At the CAM-B3LYP level, Nb substituting for W in K3HWOS4 (Pmn21) (1 in 4) shows a calculated occupied-unoccupied gap of 3.400 eV, a total magnetic moment per cell of 1 μ_B and a largest local magnetic moment (spin contribution) of 0.281 μ_B.
At the r2SCAN+rVV10 level, In_P⁰ (next to 4 Ga) in InGa₃P₃Sb (Pm, monoclinic) (calculated in a cell of 32 atoms) shows a calculated occupied-unoccupied gap of 0.000 eV.
According to ωB97X, Br_S (3-fold site) in Sb₂STe₂ (Cm, monoclinic) (1/6 substitution) (remark: doubtful) has a calculated occupied-unoccupied gap of 0.000 eV, a total magnetic moment per cell of 0.500 μ_B and a largest local magnetic moment (spin contribution) of 0.091 μ_B.
At the HSE06+D3(BJ) level, Sb_Sn (next to 6 Se) in HfSnS₂Se₂ (P3m1, trigonal) (1/8 substitution) shows a calculated occupied-unoccupied gap of 0.000 eV.
At the r2SCAN-L level, Br_Se (site 2 of 6) in In₅Ga₃Se₆S₂ (P3m1, trigonal) (16.7% Br substitution) shows a calculated occupied-unoccupied gap of 0.000 eV.
According to PBEsol, Zn_In in CuAu-ordered copper indium sulfide (P-4m2, tetragonal) (1/8 substitution) has a calculated occupied-unoccupied gap of 0.000 eV.
At the mBEEF level, Se substituting for O (site 1 of 2) in Rh2O3(II)-type Fe2O3 (Pbcn) (1 in 24) shows a calculated occupied-unoccupied gap of 0.000 eV.
At the CAM-B3LYP level, Mo_In in thortveitite-type indium germanate (C2/m, monoclinic) (1/6 substitution) shows a calculated occupied-unoccupied gap of 4.485 eV, a total magnetic moment per cell of 3 μ_B and a largest local magnetic moment (spin contribution) of 2.022 μ_B.
At the HSE06 level, N substituting for C in Sc4CSn2 (I4/mmm) (1 in 5) shows a calculated occupied-unoccupied gap of 0.000 eV.
According to revM11, Oᵢ⁰ in cesium hexachloroplumbate(IV) (P-3, trigonal) (calculated in a cell of 27 atoms) has a calculated occupied-unoccupied gap of 7.350 eV.
At the HISS level, Pb₂Sn₂S₃Se (P4mm, tetragonal) shows a calculated occupied-unoccupied gap of 0.297 eV.
According to PBEsol, Al substituting for Hg (site 2 of 2) in Hg3ZnSe4 (I-42m) (1 in 12) has a calculated occupied-unoccupied gap of 0.000 eV.
According to optPBE-vdW, Ge_Bi in BaCuBi (P6₃/mmc, hexagonal) (1/8 substitution) has a calculated occupied-unoccupied gap of 0.000 eV.
According to PBEsol, CdSnPAs (P1, triclinic) has a calculated occupied-unoccupied gap of 0.036 eV.
At the HSE06+D3(BJ) level, Cl substituting for Te (site 1 of 2) in Sb4Te2Se (C2/m) (1 in 12) shows a calculated occupied-unoccupied gap of 0.000 eV.
According to HSE06, Nb substituting for Hf (site 1 of 3) in Hf5RuZn4 (P4/mmm) (1 in 20) has a calculated occupied-unoccupied gap of 0.000 eV.
At the r2SCAN+rVV10 level, In7FeSe8 (P3m1) (close pair) (remark: doubtful: the run may have ended in a false, metastable or unconverged electronic or spin state) shows a calculated occupied-unoccupied gap of 0.000 eV.
According to DD-RSH-CAM, a neutral K vacancy in K2FeCuC6N6 (P-1) (32-atom cell) has a calculated occupied-unoccupied gap of 3.928 eV, a total magnetic moment per cell of 3 μ_B and a largest local magnetic moment (spin contribution) of 1.079 μ_B.
At the optB88-vdW level, Ga_As⁰ (site 5 of 6) in Ga₃Al₂BAs₆ (P3m1, trigonal) (calculated in a cell of 48 atoms) shows a calculated occupied-unoccupied gap of 0.000 eV.
At the PBEsol level, As substituting for S (site 1 of 2) in Pb2SSe (Pmmm) (1 in 6) shows a calculated occupied-unoccupied gap of 0.000 eV.
At the r2SCAN-L level, CaAs2 (Pnma) shows a calculated occupied-unoccupied gap of 0.000 eV.
At the MS-PBEl level, atokite (Pd₃Sn) shows a calculated occupied-unoccupied gap of 0.000 eV.
At the LDA level, chalcopyrite CdSnAs2 (I-42d) shows a calculated occupied-unoccupied gap of 0.030 eV.
At the r2SCAN+rVV10 level, Mg₃Pb₅S₇Se (Cm, monoclinic) shows a calculated occupied-unoccupied gap of 0.188 eV.
According to HSE06, Y₂VO₅ (C2/c, monoclinic) has a calculated occupied-unoccupied gap of 2.777 eV and a largest local magnetic moment (spin contribution) of 0.769 μ_B.
According to PBEsol, Alᵢ⁰ in In₄AlN₅ (Cm, monoclinic) (calculated in a cell of 30 atoms) has a calculated occupied-unoccupied gap of 0.000 eV.
According to HISS, N_O in a sheet of Pb₂CdO₂I₂ (1/10 substitution) has a calculated occupied-unoccupied gap of 1.831 eV, a total magnetic moment per cell of 1 μ_B and a largest local magnetic moment (spin contribution) of 0.658 μ_B.
At the HSE06 level, Sb substituting for Mg in MgVO3 (Cmcm) (12.5% Sb) shows a calculated occupied-unoccupied gap of 1.399 eV, a total magnetic moment per cell of 9 μ_B and a largest local magnetic moment (spin contribution) of 1.441 μ_B.
At the HSE06 level, Teᵢ⁰ in Ge₄SeTe₃ (Cm, monoclinic) (calculated in a cell of 24 atoms) shows a calculated occupied-unoccupied gap of 0.102 eV.
At the r²SCAN level, Se_Sb (site 1 of 3) in Ga₇As₄Sb₃ (P1, triclinic) (1/6 substitution) shows a calculated occupied-unoccupied gap of 0.000 eV.
According to HSE06, F_O (next to 4 Mg and 2 Ni) in MgNiO₂ (Pmmm, orthorhombic) (1/24 substitution) has a calculated occupied-unoccupied gap of 0.704 eV, a total magnetic moment per cell of 1 μ_B and a largest local magnetic moment (spin contribution) of 1.691 μ_B.
At the r²SCAN level, a neutral Bi-on-Cu antisite in Cs5CuBi2 (R-3m) (32-atom cell) shows a calculated occupied-unoccupied gap of 0.000 eV.